Computed values

crystal, case, theory, remark, nuclear quadrupole coupling constant C_Q of ¹⁷O [MHz]
amorphous InGaO_x (In/Ga = 1/5), "O atom (bonded to 1 In and 2 Ga; 3.99 Å from the defect) at an O vacancy (charge +2; the missing O was bonded to 3 Ga; nearest metals Ga at 1.8 Å, Ga at 1.9 Å, Ga at 3.3 Å, Ga at 3.5 Å and Ga at 3.6 Å)", HSE06 on r2SCAN geometries, such values missed their lab check; a learned potential made the glass; includes a lasting rearrangement of the glass, 5.64